Simulation summary

Compound & System & Method & Remark & Lowest work of separation over all cuts [J/m^2] \\
\hline
L10 TiAl(101) / 7.2 O atoms per nm² / L10 TiAl(101) junction & lower layer first, close-packed directions parallel, aligned electrodes & GGA-PBEsol & the same calculation in r2SCAN missed its lab check; an idealized interface & 2.42 \\